Calculated properties

Task: estimate the DFT-r2SCAN result for Ti3AlSi3O12N (space group R3).
Answer: εs 14.5

Q: What does DFT-r2SCAN give for Sn3ZrO8 (space group Immm)?
A: The density is 6.46 g/cm3, the E_compound − E_competing phases is 37 meV atom⁻¹ and the cohesion energy is 5.48 eV/atom.